Computed values

We ran HISS on H interstitial defect in the vicinity of the nitrided SiO2/4H-SiC{0001} polar-face interface (1.9 Å inside amorphous SiO2 from interface 1 between nitrided SiO2 and the (0001) Si face of 4H-SiC, coordinated by 1 N (q = +1) or 1 Si (q = -1)) (remark: one site in one model; the same calculation in HSE06 missed its lab check) and found that its thermodynamic charge-state transition energy (+1/-1) measured from the valence band top of 4H-SiC is 2.64 eV.